DFT results

[DFT-r2SCAN] wurtz-stannite CdAg2SiS4, +2.4% biaxial strain in the (010) plane (remark: without LO-TO splitting): highest Γ-point phonon frequency = 511 1/cm
[vdW-DF] PdRuHf2 (space group Fm-3m) (remark: doubtful: it includes the strain energy of another functional's geometry): formation energy per atom = -0.65 eV atom⁻¹